{"compound": "potassium cadmium chloride (K2CdCl4)", "space_group": "C2/m", "method": "r²SCAN", "volume [Å³ per atom]": 27.1}
{"compound": "cesium potassium rhenium bromide (CsKReBr6)", "space_group": "F-43m", "method": "LDA+U", "remark": "not the ground state", "volume [Å³ per atom]": 29.4}
{"compound": "calcium tantalum nitride (CaTaN2)", "space_group": "I4_1/amd", "method": "PBEsol", "volume [Å³ per atom]": 11.6}
{"compound": "thionyl chloride", "space_group": "P2_1/m", "method": "rev-vdW-DF2", "volume [Å³ per atom]": 23.7}